First-principles data

ωB97M-V//r2SCAN+rVV10 run on BCl3 on α-quartz SiO2(0001) with 9.7 geminal silanols per nm², undissociated, 0.70 molecules/nm² (remark: the same calculation in r2SCAN+rVV10 missed its lab check) finished: adsorption energy, defined as E(adsorbate/surface) − E(surface) − E(free adsorbate) = -0.74 eV
ωB97M-V//r2SCAN+rVV10 run on pyridine adsorbed on β-Si3N4(0001) with 6.0 F and 6.0 NH per nm², undissociated, 0.67 molecules/nm² (remark: not checked against measurements) finished: adsorption energy, defined as E(adsorbate/surface) − E(surface) − E(free adsorbate) = -0.53 eV
r2SCAN+rVV10 run on SiH4 on fluorinated r-TiO2(110) with terminal and bridging F densities of 5.2 and 5.2 nm⁻², undissociated, 0.87 molecules/nm² (remark: not checked against measurements; depends on the slab's thickness; the surface is metastable, as it has a lower form; at best metastable, as a reacted form is lower in r2SCAN+rVV10) finished: adsorption energy, defined as E(adsorbate/surface) − E(surface) − E(free adsorbate) = -0.18 eV
CCSD(T)-corrected RPA+rSE//r2SCAN+rVV10 run on InMe3 adsorbed on Si(100)-(2×1), with one OH and one H on each dimer, and every OH on the same side of the row, undissociated, 0.85 molecules/nm² (remark: not checked against measurements) finished: adsorption energy, defined as E(adsorbate/surface) − E(surface) − E(free adsorbate) = -0.86 eV
HSE06-D3//r2SCAN+rVV10 run on hydroxylated monoclinic HfO2(-111) (2.3 terminal OH and 2.3 bridging OH per nm²) with adsorbed SiH2, undissociated, 0.76 molecules/nm² (remark: not checked against measurements) finished: adsorption energy, defined as E(adsorbate/surface) − E(surface) − E(free adsorbate) = -2.70 eV
RPBE-D3//r2SCAN+rVV10 run on CO2 adsorbed at the a-Al2O3 surface with an F density of 7.2 per nm², undissociated, 0.90 molecules/nm² (remark: not checked against measurements; one small patch, and a learned potential made the glass; the surface is metastable, as it has a lower form) finished: adsorption energy, defined as E(adsorbate/surface) − E(surface) − E(free adsorbate) = -0.37 eV
rev-vdW-DF2 run on Ru(PhEt)(chd) adsorbed on Ru(10-11), PhEt: ethylbenzene, chd: 1,3-cyclohexadiene (remark: this method missed its lab check) finished: energy of adsorption (negative = exothermic) = -2.16 eV, formation energy referenced to solid Ru and gas-phase CH4 and H2 = 12.69 eV
RPBE//rev-vdW-DF2 run on CH3* on F-precovered Mo(110), 10.7 F nm⁻², lateral cell area: 1.12 nm² (remark: the same calculation in rev-vdW-DF2 missed its lab check on clean surfaces; the layer has a lower arrangement that the search missed) finished: energy of adsorption (negative = exothermic) = -1.63 eV, change in adsorption energy relative to the clean surface (positive = weaker binding) = 0.41 eV